Crystal  Symmetry  Case  Method  Remark  Result
Sc2O3 glass  -  one N2 molecule, most stable location in one simulation box, center-to-nearest-atom distance in undisturbed glass: 2.19 Å, shortest contact: N···O 2.36 Å  r2SCAN on r2SCAN+rVV10 geometries  not checked against measurements; a learned potential made the glass; bonds of the glass change; for the intact gas, which may also react with the glass  insertion energy (from the gas phase, negative when bound) 1.37 eV
interstitial B in amorphous Zr41Si11N48  -  relaxation started from the biggest holes in the network, averaged over sites  RPBE on r2SCAN geometries  not checked against measurements; a learned potential made the glass  solution energy referenced to bulk B 0.58 eV
hexagonal V2AlC (vanadium aluminum carbide)  #194  Cd substituting for C (Cd_C)  optB86b-vdW on r2SCAN geometries  not checked against measurements  defect formation energy of dissolved Cd, carbon chemical potential from diamond, Cd from its bulk 8.61 eV
amorphous HfAl2O5  -  one Ar atom, at one cell's lowest site, centred 2.27 Å from the nearest atom of the undisturbed glass, closest contact Ar to O 2.67 Å  rev-vdW-DF2 on r2SCAN+rVV10 geometries  not checked against measurements; a learned potential made the glass  insertion energy (from the gas phase, negative when bound) 1.24 eV
interstitial Ni atom in amorphous hydrogenated silicon carbonitride, a-SiCN:H, containing 21 at.% H  -  for q = 0, averaged over cells with only the lowest-energy site of each counted  DD-PBE0 on r2SCAN geometries  not checked against measurements; the glass is a bond-switching model; the guest binds to a flaw of the glass in some cells; the glass settled further in some cells  insertion energy relative to an isolated Ni atom -3.17 eV
WSi2  I4/mmm  interstitial Sb  PBEsol on r2SCAN geometries  not checked against measurements; may not be converged with the cell's size; it pushes an atom of Si off its site  solution energy of Sb relative to bulk Sb 8.68 eV
Mo3Al  Pm-3n  interstitial Ar, most stable site, Ar next to 3 Mo and 2 Al, Ar taken from Ar gas  r2SCAN+rVV10 on rescaled r2SCAN geometries  not checked against measurements  solution energy E_sol excluding zero-point energy 12.59 eV; energy of dissolution (r2SCAN ZPVE included) 12.65 eV
orthorhombic IrSi (iridium monosilicide)  #62  bound He–vacancy pair, with the vacancy on the Si site,, He coordinated by 6 Ir and 2 Si, vacancy formation energy included, He referenced to He gas and removed Si to elemental Si  PBEsol on rescaled r2SCAN geometries  not checked against measurements  solution energy E_sol excluding zero-point energy 5.18 eV; energy of dissolution (r2SCAN ZPVE included) 5.25 eV
trigonal Ni2Al3  #164  Co substituting for Ni (Co_Ni)  r2SCAN  not checked against measurements  solution energy of Co relative to bulk Co and bulk Ni 0.58 eV
an extra Zn atom in hydrogenated amorphous silicon, with 10% H  -  charge +2, Fermi level at mid-gap, mean over cells' lowest sites  DD-PBE0 on r2SCAN geometries  not checked against measurements; a learned potential made the glass; charge or spin leaves the guest in some cells; an electronic state is unsure; the glass settled further in some cells  insertion energy relative to an isolated Zn atom -0.23 eV
tetragonal Ti2N (dititanium nitride)  #136  bound P–vacancy pair, with the vacancy on the N site,, P coordinated by 6 Ti, vacancy formation energy included, P from PH3 releasing H2, removed N referenced to elemental N  RPBE on rescaled r2SCAN geometries  not checked against measurements  solution energy E_sol excluding zero-point energy 2.70 eV; energy of dissolution (r2SCAN ZPVE included) 2.56 eV
cubic RhAl (rhodium aluminide)  #221  Y substituting for Al (Y_Al), rich limits from the elemental reference phases or the onset of spontaneous vacancy formation, neglecting secondary compound phases  optB86b-vdW on r2SCAN geometries  not checked against measurements  defect formation energy of dissolved Y, Rh-rich chemical potentials, bulk Y reference -0.67 eV; defect formation energy of dissolved Y, Al-rich chemical potentials, bulk Y reference 1.06 eV
ScAl  Pm-3m  Pt on Sc's site, rich limits set by the pure elements or spontaneous vacancies, ignoring other compounds  RPBE on r2SCAN geometries  not checked against measurements; may not be converged with the cell's size  defect formation energy of dissolved Pt, Sc-rich chemical potentials, bulk Pt reference -0.81 eV; defect formation energy of dissolved Pt, Al-rich chemical potentials, bulk Pt reference -1.67 eV
orthorhombic TiSi2 (titanium disilicide)  #70  Ca substituting for Si (Ca_Si), rich limits from the elemental reference phases or the onset of spontaneous vacancy formation, neglecting secondary compound phases  r2SCAN  not checked against measurements  defect formation energy of dissolved Ca, Ti-rich chemical potentials, bulk Ca reference 2.24 eV; defect formation energy of dissolved Ca, Si-rich chemical potentials, bulk Ca reference 3.03 eV
single Sb interstitial in amorphous sp² BN  -  q = +1, midgap Fermi level, mean over the most stable site in each supercell  PBEsol on r2SCAN geometries  not checked against measurements; the glass is a bond-switching model; the guest binds to a flaw of the glass in some cells; the glass settled further in some cells  solution energy referenced to bulk Sb 1.47 eV; insertion energy relative to an isolated Sb atom -1.63 eV
TaN  P-62m  Pd on Ta's site, the lowest of the inequivalent sites  r2SCAN  not checked against measurements; may not be converged with the cell's size  solution energy of Pd relative to bulk Pd and bulk Ta 3.88 eV